DFT results

Q: What does PBEsol with a finer k-mesh on r2SCAN+rVV10 geometries give for a short-circuited VN(110)/Hf0.5Zr0.5O2(001)/VN(110) capacitor with a ferroelectric Pca2_1 film (8 cation planes thick, ordered alloy, rock-salt VN strained to fit the film, single domain, polarization counted from cubic fluorite) (remark: the same calculation in r2SCAN+rVV10 missed its lab check; the electrode is strained by up to 6.4%; an electrode reconstructed; an interface reacted; includes any change in the interface's bonding)?
A: The electron barrier with polarization pointing away from the electrode minus that with it pointing toward the electrode is 0.28 eV.

Q: What does RPBE//r2SCAN+rVV10 give for the etch reaction 1/2 Y2O3(s) + 3 HCl(g) + NH3(g) → YCl3(NH3)(g) + 1.5 H2O(g) of bulk solid Y2O3 (space group Ia-3) (remark: only r2SCAN+rVV10 has a lab check's verdict)?
A: The overall reaction energy, normalised to the number of atoms removed is -1.03 eV.

Q: What does PBE0-D3(BJ) on r2SCAN+rVV10 geometries give for the reaction Si-O + H2O → Si-OH + H-O of one molecule with one Si-O bond in borosilicate glass with four B to 15 Si (modelled as Si30B8O72) (at one 1.63 Å bond picked as typical, with the attacked Si bonded to 4 O, and the leaving O to 2 Si at an angle of 124° to the bond) (remark: not checked against measurements; the glass is a bond-switching model)?
A: The pre-reactive complex energy relative to the separated reactants (free molecule and empty glass) is -0.52 eV.

Q: What does PBE0-D3(BJ)//ωB97X-D3(BJ) give for the gas-phase dissociative electron attachment e⁻ + BF(NH2) → B(NH2) + F⁻ (remark: not checked against measurements)?
A: The thermochemical threshold at 0 K is 2.54 eV.

Task: estimate the GGA-PBEsol result for the asymmetric 70° grain boundary (-1 -4 5 14)/(3 -2 -1 0) in hcp Zn (remark: not checked against measurements; a lower structure may exist; may depend on the cell's size).
Answer: EGB 0.36 J/m²

Q: What does r²SCAN give for Ag_i diffusion in WN (space group #221) (remark: not checked against measurements)?
A: The migration energy for three-dimensional diffusion is 3.81 eV, the solution energy at the highest saddle point, relative to bulk Ag is 8.95 eV, the ΔE (true interstitial − most stable form, on a host atom's site) is 0.55 eV and the Em for the direct interstitial mechanism, solute never residing on a host site is 3.26 eV.

Q: What does B2GP-PLYP-D3(BJ)//ωB97X-D3(BJ) give for the gas-phase dissociation RhCp(C2Me2) → Rh(C2Me2) + Cp (C2Me2: 2-butyne) (remark: not checked against measurements)?
A: The bond dissociation energy at 0 K is 4.11 eV.

Task: estimate the HSE06 on r2SCAN+rVV10 geometries result for perovskite SrTiO3 with 1 C for Ti in 8 formula units (stress-free, space group P1) (remark: not checked against measurements).
Answer: calculated Eg 3.66 eV

Task: estimate the r²SCAN result for Br_i diffusion in NiAl (space group #221) (highest TS for 3D diffusion, Br coordination: 2 Ni + 3 Al, off-lattice host Al).
Answer: d_min(Br-Ni) 2.15 Å, d_min(Br-Al) 2.19 Å, off-centre distance of bromine from the closest ideal aluminum site (vacated) 1.34 Å and bromine hopping distance 1.30 Å

Q: What does PBEsol ΔSCF on r2SCAN geometries give for an O atom (bonded to 4 Ti at 2.00 to 2.31 Å; 0.3 Å from the defect's centre; 0.3 Å into the electrode from the electrode's outer plane) at an N vacancy (in the electrode's outer plane) in a stack of stack of HfO2 (monoclinic, (010) orientation) between TiN(001) electrodes with its oxygen content raised by 7.5 atoms/nm² (remark: atoms' shifts narrowly missed their lab check; one small model of the interface; includes a wider rearrangement of the stack; atoms move off their sites)?
A: The binding energy of the oxygen 1s core level from the Fermi energy, calibrated using one experimental line is 530.30 eV.

Task: estimate the rev-vdW-DF2 result for surface decomposition of CH3C(CH3)O* to CH3CCH3* + O* on the Al termination of Al3Ti(110).
Answer: TS C···O distance (bond cleavage) 2.04 Å, rigid-slab imaginary frequency at the first-order saddle point, given as a positive number 140 cm-1, net charge on the adsorbate at the saddle point (Bader partitioning) -1.78 e and zero-point energy correction to the forward activation energy -0.08 eV

Task: estimate the B2GP-PLYP-D3(BJ)//ωB97X-D3(BJ) result for the gas-phase dissociative ionization e⁻ + Mo(EtCp)(NO) → Mo(NO) + EtCp⁺ + 2 e⁻ (remark: not checked against measurements; a ground state's spin is unsure; spin-contaminated).
Answer: thermochemical threshold at 0 K 11.66 eV

Task: estimate the transition-state theory on ωB97M-V//r2SCAN+rVV10 result for the reaction O-H* + Ru(cymene)(chd) → O-Ru(cymene)(chd·H)* (Ru(cymene)(chd) = (1,3-cyclohexadiene)(p-cymene)ruthenium) at a full inhibitor layer of bis(dimethylamino)dimethylsilane (bound by SiMe2(NMe2)2 + H* → SiC4H12N* + C2H7N; 2.1 per nm²) on amorphous SiO2 surface with an OH density of 4.1 nm⁻² (in-plane cell area 1.45 nm², pressure of the gas 10 Pa) (remark: not checked against measurements; an unconfirmed saddle; one patch of a glass that a learned potential made; the product can fall back, so it assumes a further step that takes 1 s; the slab has a lower form; with estimated vibrations).
Answer: log₁₀ of the net reaction rate per surface site (s⁻¹) at 150 °C, side reactions ignored -19.9, log₁₀ of the net reaction rate per surface site (s⁻¹) at 250 °C, side reactions ignored -19.2 and log₁₀ of the net reaction rate per surface site (s⁻¹) at 350 °C, side reactions ignored -18.7

Q: What does PBE0-D3(BJ)//ωB97X-D3(BJ) give for the gas-phase ion-pair formation e⁻ + CF2=CH → CF2⁺ + CH⁻ + e⁻ (parent molecule: 2,2-difluorovinyl radical) (remark: not checked against measurements)?
A: The thermochemical threshold at 0 K is 15.03 eV.

Task: estimate the RPBE//rev-vdW-DF2 result for breakdown of CCHC already adsorbed on iridium (211) into CHC* and adsorbed C.
Answer: activation energy from the adsorbed reactant 1.16 eV

Q: What does ωB97M-V/SMD//B3LYP-D4 give for the wet-etch step in which HCl in water breaks the Ga-Sb bond of the GaSb cluster model Ga(OH)2(H2O)-SbH2 (microsolvated by 3 additional H2O, c(preassociated etchant) = 1 mol/L, entering ligand first adds to the metal center) (remark: this method missed its lab check; includes the metal's uptake of water; the metal may hold too few waters)?
A: The electronic energy of the pre-reaction complex with respect to the separated reactants is -102.3 kJ mol⁻¹, the electronic energy of TS1 (Ga–Cl bond formation) relative to the isolated reactants is -81.3 kJ mol⁻¹, the relative electronic energy of IM1 with the bond uncleaved and a new non-water group on the metal center (separated reactants as zero) is -113.9 kJ mol⁻¹, the TS2 electronic energy (2 × H transfer, vs. free reactants) is 3.2 kJ mol⁻¹, the electronic energy of the second intermediate (bond intact, new non-water ligand on the metal) relative to separated reactants is -39.2 kJ mol⁻¹ and the electronic energy of the third transition state relative to the separated reactants (Ga-O forms and Ga-Sb breaks) is -34.9 kJ/mol.